Computed values

| Formula | Space group | Case | experimental value | Theory | Remark | Calculated E_g^dir [eV] |
|---|---|---|---|---|---|---|
| SSeSn | P63mc | +1.5% biaxial strain in the (0001) plane | - | PBE+D3(BJ) | - | 0.911 |
| AlAs2Ga2P | P3m1 | - | - | HSE06@PBE | - | 1.543 |
| BaCuTeF | P4/nmm | - | band gap = 2.3 eV (298 K, bulk sample) | LDA | - | 0.773 |
| LiGaW2O8 | P2/c | +1.5% shear strain between [001] and [010] | - | LDA | - | 3.067 |
| BiCl4Li | - | 2D slab | - | HSE06@PBE | - | 4.088 |
| Pb2STe | P4/mmm | - | - | r2SCAN | - | 0.305 |
| O5TiW | Pmc21 | - | - | HSEsol | - | 3.591 |
| Al2GaSb3 | I-4m2 | - | - | HSE06@PBE | - | 1.328 |
| Al3O6Sc | Cm | +3.6% biaxial strain in the (100) plane | - | PBE | - | 4.221 |
| MgCd4Se2Te3 | I-4m2 | - | - | revPBE | - | 0.920 |
| GeBiSb3Te7 | P3m1 | +0.75% biaxial strain in the (0001) plane | - | PBE0@PBE | doubtful: the step to a band edge, which was taken from another method's bands, may not hold here | 1.085 |
| Si3GeO8 | Cmmm | - | - | WC | - | 3.498 |